Simulation summary

cubic SrPdCd4 (#216) by SevenNet-0 (machine-learned potential) => lowest optical phonon at the zone centre (negative if imaginary) -33.93 cm⁻¹
Cs2ZrBr5I (I4mm) by DFT-PBEsol => lowest optical phonon at the zone centre (negative if imaginary) 20.93 cm⁻¹
cubic WRu3 (#221) by CHGNet 0.3.0 (machine-learned potential) => lowest optical phonon at the zone centre (negative if imaginary) -41.06 cm⁻¹
cubic Hf3Sb (#223) by PET-MAD-S 1.6 (machine-learned potential) => lowest optical phonon at the zone centre (negative if imaginary) 65.80 cm⁻¹
rhombohedral Hg4BeSeTe4 (#160) by DFT-PBEsol => lowest optical phonon at the zone centre (negative if imaginary) 16.28 cm⁻¹
trigonal In2Ga2As3Sb (#156), ε = +1.6% along [1-100], all other strain components zero by DFT (r2SCAN) => lowest optical phonon at the zone centre (negative if imaginary) 31.43 cm⁻¹
tetragonal Au4GaAl3 (#123) by MACE-MPA-0 (machine-learned potential) => lowest optical phonon at the zone centre (negative if imaginary) -48.62 cm⁻¹
orthorhombic ZrTa2C (#65) by hybrid DFT (HSE06) => lowest optical phonon at the zone centre (negative if imaginary) 117.8 cm⁻¹
tetragonal RbLiMgSe2 (#119) by DFT-PBEsol => lowest optical phonon at the zone centre (negative if imaginary) 54.44 cm⁻¹, mean electronic relative permittivity 4.342, long-wavelength refractive index (mean over directions) 2.084, birefringence (extraordinary less ordinary index) -0.080
Sc4BiSb3Te4 (I4mm) by DFT (r2SCAN) => lowest optical phonon at the zone centre (negative if imaginary) 41.16 cm⁻¹
monoclinic Rb2HgBr3Cl (#8), in the K2HgBr3Cl lattice by DFT (r2SCAN) => lowest optical phonon at the zone centre (negative if imaginary) 27.96 cm⁻¹, mean electronic relative permittivity 3.262, long-wavelength refractive index (mean over directions) 1.806
tetragonal YB2 (#139), in the YC2 lattice by PET-OMAD-S (machine-learned potential) => lowest optical phonon at the zone centre (negative if imaginary) -103.4 cm⁻¹